At the r2SCAN level, CuIn2F8 (space group C2/m) shows a calculated smallest direct gap of 1.41 eV. At the r2SCAN level, SmCd2 (space group P6/mmm) shows an unscreened free-carrier plasma energy ħω_p of 4.79 eV, a minimum principal-axis bare plasma energy ħω_p,min of 4.16 eV, a lowest bulk plasmon energy of 7.23 eV, a Q_LSP (−ε′/ε″) at 633 nm of 0.52, a solar absorptance αs (opaque) of 43 % and a VLT (10 nm film) of 41 %. At the r2SCAN+rVV10 shifted to the HSE06 gap level, TlAlI4 (space group P21/c) shows an index of refraction for b-polarized light (589 nm) of 2.16, a principal index of refraction at λ = 589 nm with vibration direction 27° from c of 2.16 and a refractive index for 589 nm light polarised at an angle of 20° to the a-axis of 2.18. According to r2SCAN, Y2NbRu2 (space group Immm) has a volume of 21.1 Å3/atom. According to r2SCAN+U+rVV10, Rb2CrCl3F (space group Immm) has a calculated smallest direct gap of 1.56 eV. At the r2SCAN level, Sr2Cu4AuGe3 (space group P-4m2) shows a Vzz(Sr) of 0.84 ×10²¹ V/m², a strontium electric field gradient (EFG) asymmetry parameter of 0.84, an absolute value of eQV_zz/h at the strontium nucleus of 6.18 MHz and a highest Sr NQR frequency of 0.969 MHz. According to r2SCAN, MgNi (space group Pm-3m) has a Fermi-level density of states of 0.31 per eV per atom. At the r2SCAN level, Pt6ZnBi (space group P4/mmm) shows a R(450 nm) of 66 %, a R(550 nm) of 62 %, a R(633 nm) of 63 % and a R(650 nm) of 63 %. At the r2SCAN level, HfPd2 (space group Cmcm) shows a spectral position of the reflectivity minimum of 440 nm and a dip reflectivity R_dip of 43 %. According to HSE06, Li8FeO6 (space group P-1) has a calculated smallest direct gap of 2.20 eV. At the r2SCAN level, YPtAl4 (space group Cmcm) shows a number of 4d electrons per yttrium atom in filled states of 2.3, an yttrium 4d band centre (filled states only, Fermi level at zero) of -2.55 eV, a number of 5d electrons per platinum atom in filled states of 9.0, a platinum 5d band centre (filled states only, Fermi level at zero) of -4.82 eV, a number of 3p electrons per aluminum atom in filled states of 2.1 and an aluminum 3p band centre (filled states only, Fermi level at zero) of -3.66 eV. At the HSE06 level, LiMn3Se2S4 (space group P-3m1) shows a calculated spin-resolved band gap (one channel) of 1.44 eV. According to r2SCAN, BaPb3 (space group R-3m) has a volume of 34.2 Å3/atom. At the r2SCAN level, Y3IrAg (space group Fmmm) shows a R(450 nm) of 43 %, a R(550 nm) of 51 %, a R(633 nm) of 55 % and a R(650 nm) of 56 %. At the r2SCAN+U level, BiCuTeO6 (space group P2/c) shows a convex hull distance ΔE_hull of 169 meV atom⁻¹, a mass density of 6.61 g/cm³ and a formation energy per atom including spin-orbit coupling of -0.892 eV/atom. At the r2SCAN+U level, Cs3Hg2NiF9 (space group P-3m1) shows a minimum nickel–fluorine bond distance d_min of 2.04 Å, a minimum mercury–fluorine bond distance d_min of 2.30 Å and a minimum cesium–fluorine bond distance d_min of 3.13 Å. According to r2SCAN+U, Rb4La3PuO8 (space group R-3m) has a heat of formation of -2.86 eV/atom. At the r2SCAN+rVV10 level, Ca3DySb3 (space group Cc) shows a hole effective mass along b of 0.27 m_0, a m* of holes at 7° from the a-axis of 0.29 m_0 and a m* of holes at 7° from the normal to (001) of 0.30 m_0. According to r2SCAN+rVV10, C20H14N2O2 (space group P21/c) has a convex hull distance ΔE_hull of 203 meV atom⁻¹, a cohesive energy of the solid of 5.40 eV/atom and a mass density of 1.44 g/cm³. At the r2SCAN+U level, MgVF6 (space group P-1) shows a calculated smallest direct gap of 1.42 eV. At the r2SCAN level, Zr2NiIr (space group P21/m) shows a R(450 nm) of 49 %, a R(550 nm) of 56 %, a R(633 nm) of 56 % and a R(650 nm) of 57 %. At the r2SCAN level, MgPdCuZn (space group F-43m) shows a shear modulus of elasticity of 30.4 GPa, a Young's modulus of elasticity of 83.7 GPa, a Poisson's ratio ν of 0.38, a mass density of 7.58 g/cm³, a bulk modulus B of 115 GPa and a Ranganathan–Ostoja-Starzewski anisotropy index of 9.5. At the r2SCAN level, Li4RhSiO6 (space group C2) shows a mean Li Bader volume of 2.8 Å3, a mean Rh Bader volume of 10.8 Å3, a mean Si Bader volume of 2.6 Å3 and a mean O Bader volume of 12.4 Å3. According to r2SCAN, Fe4NiPt5 (space group P4/mmm) has a CIE 1976 lightness of 83, a CIELAB a* (+ red, − green) of -2, a CIE b* of -1 and a C* value in CIELAB color space of 2. According to r2SCAN+rVV10, Ba2InGaSe5 (space group Cmc21) has a volume of 28.5 Å3/atom. According to r2SCAN, La2YSn2 (space group P4/mbm) has a number of 5d electrons per lanthanum atom in filled states of 2.2, a lanthanum 5d band centre (filled states only, Fermi level at zero) of -1.57 eV, a number of 4f electrons per lanthanum atom in filled states of 0.1, a lanthanum 4f band centre (filled states only, Fermi level at zero) of -1.20 eV, a number of 4d electrons per yttrium atom in filled states of 1.7 and an yttrium 4d band centre (filled states only, Fermi level at zero) of -1.32 eV. At the HSE06 level, Sr2Ag2BiAs (space group P-6m2) shows a calculated band gap including spin-orbit coupling of 0.00 eV. At the r2SCAN level, Hf2IrN2 (space group I4/mmm) shows an imaginary part of the interband dielectric function at 3 eV of 6.8 and an imaginary part of the interband dielectric function at 5 eV of 9.8. According to r2SCAN, Sr2LaNpO6 (space group P21/c) has a hole effective mass at 20° from the normal to the bc plane of 16 m_0 and a hole effective mass along b of 20 m_0. At the r2SCAN level, HfZr2Ni2Pd2As4 (space group Pm) shows a heat of formation of -0.86 eV/atom. At the r2SCAN level, ScCo2 (space group P63/mmc) shows a magnetic moment per atom of 0.81 Bohr magnetons per atom. At the r2SCAN+SOC level, TlHgScBr6 (space group P312) shows a r2SCAN band gap with spin-orbit coupling of 1.97 eV.